First-principles data

When a hydroxyl's O at interstitial H (charge +1) in amorphous indium gallium zinc oxide with an atomic ratio of In:Ga:Zn = 5:1:6 is calculated with r2SCAN with half a core hole (remark: such values missed their lab check; a learned potential made the glass; some sites aren't minima in HSE06; some sites include a lasting rearrangement of the glass), the O K-edge XANES onset at 0.25 Mb (mean of the 8 sites with 1 In and 2 Zn nearest neighbours, broadened by 1 eV, energy scale aligned to the measured ZnO peak) is 533.48 eV, the O K-edge XAS centroid (528–548 eV, 1 eV broadening, calibrated to the measured ZnO peak, averaged over 30 sites) is 539.87 eV, the normalized first moment of the O K-edge XAS over 528–548 eV (1 eV broadening, energy axis aligned to the experimental ZnO peak, lowest of 30 sites) is 539.33 eV, the highest of 30 site-resolved oxygen K-edge absorption centroids (taken from 528 to 548 eV, spectra broadened by 1 eV and calibrated to the experimental ZnO peak) is 540.36 eV, the 1σ of the O K-edge XANES centroid (N = 30 sites) is 0.25 eV and the centre of gravity of the oxygen K-edge absorption spectrum in the range 528–548 eV (broadened by 1 eV, calibrated to the experimental ZnO peak), mean for the 11 sites with 2 In and 1 Zn nearest neighbours is 539.83 eV.